DFT results

Tl2FeAlO4 (space group I-4) by r2SCAN+rVV10 => largest site-resolved magnetic moment 3.68 μ_B, net magnetization 0.00 T, energetic preference for ferromagnetism over the lowest-lying alternative ordering -6 meV per magnetic atom